{"compound": "B19 MoRh", "method": "r2SCAN", "remark": "not checked against measurements; the lattice has imaginary phonons at 295 K in one or more functionals", "total Fermi surface area, summed over both spins [Å⁻²]": 48.3, "average Fermi velocity [×10⁵ m/s]": 6.38, "N(EF) [states/(eV atom)]": 0.730}
{"compound": "O-site vacancy at the (010)-plane 180° domain wall in Pca2₁ orthorhombic Hf₀.₅Zr₀.₅O₂", "system": "same sign of tetragonal distortion in both domains, no polar-layer offset, cations layered along [001], defect of charge +1 at fractional coordinates (0.25, 0.75, 0.25) of the paraelectric parent, 3-coordinated oxygen site, wall area 53 Å² per defect, oxygen stays within its cation tetrahedron as the wall moves", "method": "PBEsol on r²SCAN+rVV10 geometries", "remark": "not checked against measurements; the wall slides freely from some places; uncorrected for its images' field, which can attract the wall", "overall activation energy for the domain wall to cross the defect, easier direction [eV]": 0.251, "overall migration barrier of the domain wall past the defect in the harder direction [eV]": 0.278}